Simulation summary

Sc$_{3}$Cu$_{4}$Si$_{2}$B$_{2}$ [#71]
functional: r2SCAN
ρ: 5.27 g/cm3
energy relative to competing phases: 164 meV/atom
cohesive energy per atom: 4.95 eV/atom
Fermi-level density of states: 0.39 per eV per atom

NaPF6 [P21/c]
functional: r2SCAN
ρ: 2.67 g/cm3
energy relative to competing phases: -125 meV/atom
cohesive energy per atom: 4.17 eV/atom
expt.: NaPF6 (cubic, Fm-3m): density 2.505 g/cm³

Li5CoO4 [C2]
functional: r2SCAN
ρ: 2.83 g/cm3
cohesive energy per atom: 4.20 eV/atom

Ta$_{9}$C$_{3}$P$_{2}$S$_{3}$ [#156]
functional: r2SCAN+rVV10
ρ: 11.90 g/cm3
energy relative to competing phases: 58 meV/atom
cohesive energy per atom: 7.63 eV/atom
Fermi-level density of states: 0.26 per eV per atom

LaRh$_{2}$B [#129], treated as non-magnetic
functional: r2SCAN
ρ: 8.52 g/cm3
cohesive energy per atom: 5.91 eV/atom
Fermi-level density of states: 0.20 per eV per atom

GdB4 [P4/mbm]
functional: r2SCAN
ρ: 6.47 g/cm3
cohesive energy per atom: 6.40 eV/atom
Fermi-level density of states: 0.10 per eV per atom
expt.: density 6.47 g/cm³ (tetragonal, theoretical density)

UIrSi [#63]
functional: r2SCAN
ρ: 13.28 g/cm3
cohesive energy per atom: 6.58 eV/atom
Fermi-level density of states: 0.694 per eV per atom

sulfur(II) chloride [#4]
functional: r2SCAN+D4
ρ: 2.13 g/cm3
energy relative to competing phases: 64 meV/atom

NaAuSe2 [P21/c]
functional: r2SCAN+rVV10
ρ: 6.66 g/cm3
energy relative to competing phases: -45 meV/atom
cohesive energy per atom: 3.17 eV/atom

Pb$_{2}$Mn$_{3}$Ge$_{2}$O$_{12}$ [#148]
functional: r2SCAN+rVV10
ρ: 5.85 g/cm3
energy relative to competing phases: 58 meV/atom
cohesive energy per atom: 4.92 eV/atom

K$_{2}$Mn$_{5}$Cl$_{12}$ [#2]
functional: r2SCAN+U+rVV10
ρ: 2.52 g/cm3
energy relative to competing phases: 25 meV/atom

TmLuAu2 [Fm-3m]
functional: PBE
ρ: 13.77 g/cm3
energy relative to competing phases: 10 meV/atom
Fermi-level density of states: 0.49 per eV per atom

Si$_{2}$P$_{2}$Se [#36]
functional: r2SCAN
ρ: 3.06 g/cm3
energy relative to competing phases: 31 meV/atom
cohesive energy per atom: 3.97 eV/atom

Na$_{2}$Pd$_{3}$S$_{4}$ [#71]
functional: r2SCAN
ρ: 4.90 g/cm3
energy relative to competing phases: -8 meV/atom
cohesive energy per atom: 3.69 eV/atom

Ba2ZnH6 [Fm-3m]
functional: r2SCAN
ρ: 4.61 g/cm3
energy relative to competing phases: 38 meV/atom
cohesive energy per atom: 2.65 eV/atom

BaSr$_{3}$NiO$_{5}$ [#160]
functional: r2SCAN+U
ρ: 5.63 g/cm3

Li$_{4}$Pd$_{2}$PbSi [#115]
functional: r2SCAN
ρ: 6.65 g/cm3
energy relative to competing phases: 30 meV/atom
cohesive energy per atom: 3.25 eV/atom
Fermi-level density of states: 0.33 per eV per atom

Cs$_{2}$InBr$_{5}$ [#63]
functional: r2SCAN+rVV10
ρ: 4.11 g/cm3
energy relative to competing phases: 21 meV/atom
cohesive energy per atom: 3.04 eV/atom

orthorhombic Cs2AgNbSe4 [Fddd]
functional: PBE
ρ: 4.38 g/cm3
energy relative to competing phases: 14 meV/atom
cohesive energy per atom: 3.65 eV/atom

Ba2Fe3As4 [Ibam]
functional: r2SCAN
ρ: 5.77 g/cm3
energy relative to competing phases: 45 meV/atom
cohesive energy per atom: 3.97 eV/atom
Fermi-level density of states: 0.04 per eV per atom

NaAuSb [#59]
functional: r2SCAN
ρ: 7.47 g/cm3
cohesive energy per atom: 2.74 eV/atom
Fermi-level density of states: 0.14 per eV per atom

ThFe$_{12}$ [#191]
functional: r2SCAN
ρ: 8.55 g/cm3
energy relative to competing phases: 98 meV/atom
cohesive energy per atom: 4.66 eV/atom
Fermi-level density of states: 0.49 per eV per atom

LiScSe$_{2}$ [#227]
functional: r2SCAN+rVV10
ρ: 4.30 g/cm3
energy relative to competing phases: -69 meV/atom
cohesive energy per atom: 4.65 eV/atom

SrB$_{2}$C$_{2}$ [#140]
functional: r2SCAN
ρ: 3.72 g/cm3
energy relative to competing phases: 6 meV/atom
cohesive energy per atom: 6.25 eV/atom